Computed values

When cubic TaW(111) surface (Pm3̄m) (Ta-terminated, with W beneath) is calculated with DFT (r2SCAN), the WF is 3.8 eV.
We ran r2SCAN+rVV10 with HSE06 band edges on Ba vacancy in BaMg2P2 (P-3m1) and found that its (-/2-) thermodynamic transition level above the valence band edge is 0.60 eV and its (-/2-) thermodynamic transition level below the conduction band edge is 1.19 eV.
When orthorhombic dirubidium uranium hexafluoride(010) surface (Cmcm) (terminated by 2 F, with 2 Rb beneath) is calculated with r2SCAN+U, the magnetic moment within the atomic spheres of the uppermost U atoms is 1.67 μB.
When a zirconium-for-indium substitution in monoclinic CaF₈In₂ (C2/m) (in the growth that favours it most) is calculated with r2SCAN with HSE06 band edges (remark: further charges may be stable), the E_form (EF at midgap) is -1.58 eV.
When α-PtTi(101) surface (Ti-terminated, with Pt beneath) is calculated with DFT (r2SCAN), the WF is 3.8 eV.
We ran DD-RSH-CAM on a nitrogen-for-oxygen substitution in rhombohedral CaO₆Y₂Zr (R3) (site 9b at 0.01 0.37 0.78) and found that its (3+/2+) thermodynamic transition level above the valence band edge is 2.33 eV, its (3+/2+) thermodynamic transition level below the conduction band edge is 5.26 eV, its (0/-) thermodynamic transition level above the valence band edge is 3.51 eV and its (0/-) thermodynamic transition level below the conduction band edge is 4.07 eV.
We ran DFT (r2SCAN) on rhombohedral Ca₂Hf₇O₁₆(011̄2) surface (R3̄) (O-terminated, with O, O, Hf and Ca beneath) and found that its surface formation energy is 1.7 J/m^2.
We ran DFT (r2SCAN) on orthorhombic strontium selenite(011) surface (Pnma) (O-terminated, with Sr beneath, from the bulk band edges) and found that its VBM depth below vacuum is 6.2 eV.
When Al as a dilute alloying solute in cubic MoW₇ (Im3̄m) is calculated with DFT (r2SCAN) (remark: it replaces W), the ΔH_soln (at solute saturation) is 0.81 eV, the solute misfit volume is -1.5 Å³ per solute atom and the strongest solute–vacancy binding energy among neighboring sites is 0.10 eV.
We ran r2SCAN with HSE06 band edges on a nitrogen-for-oxygen substitution in rhombohedral O₂RbSm (R3̄m) (remark: 4f levels left out) and found that its (0/-) thermodynamic transition level above the valence band edge is 2.38 eV and its (0/-) thermodynamic transition level below the conduction band edge is 2.55 eV.
We ran hybrid DFT (HSE06) on a sulfur-for-carbon substitution in monoclinic tetraboron carbide (Cm) (site 2a at 0.2 0 0.99) and found that its (2+/0) thermodynamic transition level above the valence band edge is 1.86 eV, its (2+/0) thermodynamic transition level below the conduction band edge is 1.93 eV, its (0/-) thermodynamic transition level above the valence band edge is 3.09 eV, its (0/-) thermodynamic transition level below the conduction band edge is 0.70 eV, its (-/2-) thermodynamic transition level above the valence band edge is 3.27 eV and its (-/2-) thermodynamic transition level below the conduction band edge is 0.52 eV.
We ran hybrid DFT (HSE06) on copper in an interstitial position in monoclinic hafnium iodide (C2/c) and found that its (+/0) thermodynamic transition level above the valence band edge is 2.35 eV, its (+/0) thermodynamic transition level below the conduction band edge is 0.51 eV, its (0/-) thermodynamic transition level above the valence band edge is 2.64 eV and its (0/-) thermodynamic transition level below the conduction band edge is 0.23 eV.
When a zirconium-for-yttrium substitution in orthorhombic AgSe₂Y (P2₁2₁2₁) is calculated with r2SCAN with HSE06 band edges, the (+/0) thermodynamic transition level above the valence band edge is 1.37 eV and the (+/0) thermodynamic transition level below the conduction band edge is 0.69 eV.
When a configurationally random alloy of GaₓMo₁₋ₓP (x = 0.625) (F4̄3m) is calculated with DFT (r2SCAN) (remark: The cell didn't keep the structure that is given, since its atoms lie 0.36 Å (rms) from their sites, so its values are those of a distorted form), the mean abs. μ_spin in Mo spheres is 0.48 μB.
When the (0001) surface of W3MoSe8 (P-6m2) (ending in Se over W, Se, Se, W, Se, Se and W, from the bulk band edges) is calculated with hybrid DFT (HSE06), the VBM depth below vacuum is 5.2 eV.
When an aluminum-on-silicon antisite defect in α-spodumene (AlLiO₆Si₂) is calculated with r2SCAN with HSE06 band edges, the (+/0) thermodynamic transition level above the valence band edge is 0.05 eV, the (+/0) thermodynamic transition level below the conduction band edge is 7.49 eV, the (0/-) thermodynamic transition level above the valence band edge is 1.51 eV and the (0/-) thermodynamic transition level below the conduction band edge is 6.03 eV.
We ran r2SCAN with HSE06 band edges on a magnesium-for-yttrium substitution in monoclinic yttrium oxide fluoride (P2₁/c) and found that its zero-phonon line (ZPL) for electron capture at q = 0 is 5.45 eV, its relaxation energy for electron capture in charge state 0 is 1.11 eV, its mean phonon energy ħω for electron capture at q = 0 is 54 meV, its lower bound on the HR factor for electron capture at charge 0 is 20.7, its classical activation energy for non-radiative electron capture by a centre of charge 0 is 4.22 eV and its emission peak energy for radiative electron capture in charge state 0 is 4.34 eV.
We ran r2SCAN+rVV10 on a neutral zirconium-site vacancy in monoclinic zirconium tritelluride (P2₁/m) (Zr-rich) and found that its ΔEf is 5.0 eV.
We ran hybrid DFT (HSE06) on the (001) surface of Ag5(PO4)Te (P4/nmm) (ending in Te over 4 Ag, from the bulk band edges) and found that its VBM depth below vacuum is 5.5 eV.
We ran DFT (r2SCAN) on tetragonal BaFe₂P₂(101) surface (I4/mmm) (P-terminated, with Fe beneath) and found that its surface formation energy is 1.1 J/m^2.
When a magnesium-for-gallium substitution in triclinic AlGa₇O₁₂ (P1̄) (site 2i at 0.28 0.04 0.04) is calculated with r2SCAN with HSE06 band edges (remark: further charges may be stable), the unpaired-electron count n_unp at a net charge of 0 is 1 and the unpaired-electron count n_unp at a net charge of -1 is 0.00.
When a complex of an yttrium-for-hafnium substitution and a silicon-for-hafnium substitution in monoclinic hafnium(IV) oxide is calculated with hybrid DFT (HSE06) (remark: the host may rearrange around Y_Hf(+1)), the complex binding energy for Fermi level at the host's own trapped hole's level (> 0 is attractive) is 0.56 eV.
We ran DFT (r2SCAN) on a germanium divacancy in zincblende GeSi (F4̄3m) (an ordered alloy) (remark: v_Ge–v_Ge(0) can rearrange into a lower defect; v_Ge(0) can rearrange into a lower defect) and found that its complex binding energy for V_Ge (q = 0) + V_Ge (q = 0) ⇌ (V_Ge–V_Ge) (q = 0) (> 0 is attractive) is 1.41 eV.
When a lanthanum-for-barium substitution in rhombohedral Ba₃NaO₆Ta (R3̄c) is calculated with r2SCAN with HSE06 band edges (remark: further charges may be stable), the unpaired-electron count n_unp at a net charge of +1 is 0.00 and the unpaired-electron count n_unp at a net charge of 0 is 1.